[DFT-PBEsol] ordered ZnSe₀.₅S₀.₅ in No. 156, superlattice with 2/2 periodicity: computed band gap = 1.39 eV
[DFT-r2SCAN] ordered Na₀.₅Li₀.₅Te in No. 156: average volume per atom = 29.1 Å^3/atom
[PET-OMat-S (machine-learned potential)] Cu₂MnS₂Se₂Sn in No. 42, superlattice with 1/1 periodicity: θD from the mean sound velocity = 249.7 K
[rSCAN] ordered Mo₀.₅W₀.₅SSe₀.₇₅Te₀.₂₅ in No. 6, superlattice with 2/2 periodicity: harmonic mean of the directional hole effective masses = 0.907 m_0